Computed values

At the PET-MAD-S 1.6 (machine-learned potential) level, B3 BeTe (uniaxial strain ε = +1% along [001]) shows a V/N of 23 Å3/atom.

At the HSE06 level, LaNi$_2$Si$_2$ (lanthanum nickel silicide) (space group I4/mmm) shows a V/N of 16 Å3/atom.

At the r2SCAN level, La$_6$MoO$_{12}$ (lanthanum molybdenum oxide) (space group R$\bar{3}$) (biaxially strained by +1.5% in the (10$\bar{1}$0) plane, cell otherwise fixed) (remark: without LO-TO splitting) shows a top zone-centre optical mode of 702 1/cm.

At the PBEsol level, intermetallic TiPtCuIn (space group F$\bar{4}$3m) shows a lowest ω$_{opt}$(Γ) (< 0 if imaginary) of 96.67 1/cm.

According to PBEsol, intermetallic BaLiCu$_2$ (space group R3m) has a formation energy per atom of 0.0 eV atom⁻¹.

According to PET-OMat-S (machine-learned potential), MnCrAl (space group P4/nmm) has a V/N of 12 Å3/atom.

According to r2SCAN, Sn$_3$SiCGe$_3$ (space group Amm2) has a formation energy per atom of 0.5 eV atom⁻¹.

According to SCAN, Sc$_2$InAl$_3$N$_6$ (scandium indium aluminum nitride) (space group P$\bar{3}$m1) has a theoretical minimum direct band gap of 2.432 eV.

According to r2SCAN, Na$_2$CuAs (sodium copper arsenide) (space group Cmcm) (under uniaxial strain of +2% in the [001] direction, other dimensions fixed) has a theoretical minimum direct band gap of 0.937 eV.

At the PBEsol level, Hf3MoRu2 (space group P4/mmm) shows a compression modulus of 199 GPa.

According to PET-MAD-S 1.6 (machine-learned potential), Sr$_6$SeTe$_3$S$_2$ (space group C2) has a V/N of 33 Å3/atom.

At the r2SCAN level, BiSc$_2$Sb$_5$S$_{12}$ (space group P1) shows a max. Γ phonon freq. (computed cell) of 376.9 1/cm and a ΔH$_{mix}$ relative to ScBi$_3$S$_6$ (R$\bar{3}$) and ScSb$_3$S$_6$ (R$\bar{3}$) of 1.781 meV/atom.

At the HISS+SOC level, ordered AlP$_{0.25}$As$_{0.25}$Sb$_{0.5}$ (space group P$\bar{4}$m2) shows an electron effective mass m* of 0.24 m_0.

At the r2SCAN level, ordered Cd$_{0.5}$Hg$_{0.5}$S$_{0.25}$Se$_{0.75}$ (space group P3m1) shows a lowest ω$_{opt}$(Γ) (< 0 if imaginary) of 18.42 1/cm.

According to PBEsol, Mg2Pd3As (space group R-3m) has a lowest ω$_{opt}$(Γ) (< 0 if imaginary) of -52.70 1/cm.

At the r2SCAN level, La2NCl (space group R-3m) shows an intrinsic resistivity at 300 K of 38 micro-ohm cm.